r2SCAN+SOC predicts that TaZr₃N [Pm3̄m, cubic] has a density of states within about 0.4 eV of the Fermi level of 0.633 states/eV per atom.
SevenNet-l3i5 (machine-learned potential) gives a neutral vacant oxygen site (VO) (site 1 of 2) in AgAuK₂O₄ [Amm2, orthorhombic] (32-atom simulation cell, with respect to the elemental phases) a formation energy of 1.47 eV.
MACE-MPA-0 (machine-learned potential) gives a neutral vacant sulfur site (VS) (5-fold site) in CuThKS₃ [Cmcm, orthorhombic] (36-atom simulation cell, with respect to the elemental phases) a formation energy of 3.77 eV.
HISS gives a neutral vacant carbon site (VC) (next to 6 Ti) in W₂Ti₂C₃ [R3m, rhombohedral] (28 atoms per supercell) (remark: doubtful: the average over energy may be far from the value at the Fermi level itself, and can even change the other way) a density of states within about 0.4 eV of the Fermi level of 0.290 states/eV per atom.
DFT-PBEsol gives Pd6AgSb [P4/mmm] a density of states within about 0.4 eV of the Fermi level of 0.793 states/eV per atom.
DFT-r2SCAN gives a neutral vacant barium site (VBa) (site 1 of 2) in Au₂PtIrBa₆ [R3, rhombohedral] (30-atom simulation cell, with respect to the elemental phases) a formation energy of 2.41 eV.
DFT-HSE06 gives a sheet of GeBi2S4 [R-3m] (2 layers) a calculated band gap of 1.32 eV.
DFT-r2SCAN predicts that the (112̄0) face of AlAg₆ [R3̄, rhombohedral] (thickness t = 11.3 Å) has a work function of 4.14 eV.
r2SCAN0 gives Ca4Sn3GeN8 [R-3m] a calculated widest gap near the Fermi level of 3.529 eV and a calculated gap between filled and empty levels of 3.529 eV.
DFT-r2SCAN predicts that MgCrPd6 [Pmmm] has a density of states within about 0.4 eV of the Fermi level of 0.911 states/eV per atom and a largest spin moment on one atom of 3.480 μB.
rev-vdW-DF2 gives NbSn2PtTe7Se [Pm] (remark: doubtful: the cell and its end members may not have kept one structure) an energy of mixing from NbSn2PtTe8 and NbSn2PtSe8 in the P2/m structure of 6.489 meV/atom.
DFT-HSE06 predicts that the (001) face of AlPd₈ [I4/mmm, tetragonal] (thickness t = 3.9 Å) has a work function of 4.81 eV.